We ran r²SCAN on YNiGa (Pnma) (remark: metallic, and in good metals electrons carry most of the heat) and found that its electronic thermal conductivity by Wiedemann Franz at 300 K is 15 W/(m K), its bulk over shear modulus is 3.23, its longitudinal sound speed is 4.54 km/s, its transverse sound speed is 2.13 km/s, its mean sound speed is 2.39 km/s, its Debye temperature is 273 K and its minimum lattice thermal conductivity is 0.72 W/(m K).
We ran r²SCAN on Pd4AuAl (Cmmm) and found that its volume is 15.1 Å³/atom.
When AgPdIrO6 (P-31c) is calculated with r²SCAN, the elastic constant (C11) is 237 GPa, the elastic constant (C12) is 120 GPa, the elastic constant (C13) is 63.9 GPa, the elastic constant (C33) is 100 GPa, the elastic constant (C44) is 19.8 GPa and the elastic constant (C15) is -14.8 GPa.
When cubic nickel diphosphide is calculated with r²SCAN, the field gradient Vzz (Ni) is -2.92 ×10²¹ V/m², the field gradient's asymmetry (Ni) is 0.00, the quadrupole coupling size (Ni) is 11.5 MHz, the highest NQR line (Ni) is 5.73 MHz, the field gradient Vzz (P) is 2.21 ×10²¹ V/m² and the field gradient's asymmetry (P) is 0.00.
We ran HSE on BaSr2Eu2Cl10 (I4/mmm) and found that its theoretical band gap is 3.65 eV.
When Ba2BiNpO6 (C2/m) is calculated with r²SCAN, the energy above hull is 28 meV/atom, the cohesive energy is 5.57 eV/atom, the density is 7.96 g/cm³ and the formation energy with spin-orbit coupling is -2.757 eV/atom.
We ran r²SCAN on Ti8Al4CN3 (P-3m1) and found that its interband ε2 (3 eV) is 14 and its interband ε2 (5 eV) is 15.
When SrPd2Al10 (Cmcm) is calculated with r²SCAN, the states at the Fermi level per eV per atom of its element (Sr 4d) is 0.35, the states at the Fermi level per eV per atom of its element (Pd 4d) is 0.20 and the states at the Fermi level per eV per atom of its element (Al 3p) is 0.23.
We ran r²SCAN on MgCo6Zn6 (Immm) and found that its resistivity times mean free path along worst axis is 15.4 ×10⁻¹⁶ Ω m² and its spin polarisation of current is 75 %.
We ran r²SCAN on ordered Mg0.5Zn0.5Cu (P4/mmm) and found that its mean Bader charge (Mg) is 1.56 e, its mean Bader charge (Cu) is -0.82 e and its mean Bader charge (Zn) is 0.07 e.
When Ba2CaCuFe2F14 (C2/c) is calculated with HSE, the theoretical least direct gap is 5.18 eV.
We ran r²SCAN on Sc6SnP2Se3 (C2/m) and found that its resistivity times mean free path along worst axis is 33.5 ×10⁻¹⁶ Ω m².
We ran r²SCAN on Hf4Zn3Ga (Pmm2) and found that its nearest neighbours (Zn–Zn) is 2.51 Å, its nearest neighbours (Zn–Ga) is 2.52 Å, its nearest neighbours (Hf–Zn) is 2.82 Å and its nearest neighbours (Hf–Ga) is 2.83 Å.
We ran r²SCAN on Mn3Pd2Pt3 (Cmmm) and found that its formation energy is -0.58 eV/atom.
We ran r²SCAN on Pd2Ag3 (P4/mmm) and found that its elastic constant (C11) is 129 GPa, its elastic constant (C12) is 130 GPa, its elastic constant (C13) is 126 GPa, its elastic constant (C33) is 132 GPa, its elastic constant (C44) is 81.6 GPa and its elastic constant (C66) is 83.4 GPa.
When Heusler CeAu2In is calculated with r²SCAN, the electrons per atom (filled shells, In 5s) is 1.3, the band centre from the Fermi level (filled shells, In 5s) is -5.46 eV, the electrons per atom (filled shells, In 5p) is 2.2 and the band centre from the Fermi level (filled shells, In 5p) is -2.63 eV.